DFT results

Cs3Ba in Fm-3m
functional: DFT-PBE
remark: doubtful: the cell and its end members may not have kept one structure
mixing enthalpy (reference states: Ba and Cs, both in space group Im-3m): 155.8 meV atom⁻¹